DFT results

We ran r2SCAN on orthorhombic InOSc3 [Cmcm] and found that its bulk modulus K is 99 GPa.

When orthorhombic CuGa3Sr [Cmcm] is calculated with r2SCAN, the bulk modulus K is 66 GPa.

We ran r2SCAN+U on triclinic F6InNi [P-1] and found that its bulk modulus K is 39 GPa.

When monoclinic C2N3Ti8 [C2/m] is calculated with r2SCAN, the bulk modulus K is 192 GPa.

We ran r2SCAN on tetragonal Au2In2La [I4/mmm] and found that its bulk modulus K is 88 GPa.

When tetragonal Hf2InV [P4/mmm] is calculated with r2SCAN, the bulk modulus K is 117 GPa.

We ran r2SCAN on tetragonal MgPt3Sr2Zn4 [P-4m2] and found that its bulk modulus K is 81 GPa.

We ran r2SCAN+U on Sr3MnFeO7 [I4mm] and found that its bulk modulus K is 145 GPa.

We ran r2SCAN+rVV10 on Tl2SiSeS2 [P-1] and found that its bulk modulus K is 22 GPa.

We ran r2SCAN on Y4Se3S [Cmmm] and found that its bulk modulus K is 85 GPa.

We ran r2SCAN on rhombohedral InRuZr6 [R-3] and found that its bulk modulus K is 97 GPa.

When orthorhombic S4SbSc5 [Immm] is calculated with r2SCAN, the bulk modulus K is 95 GPa.